cubic Sc2O3 (space group Ia-3), interstitial N by HSE (remark: the guest may have taken a host atom's site) → d<sub>NN</sub>(N–Sc) at q = -3 1.98 Å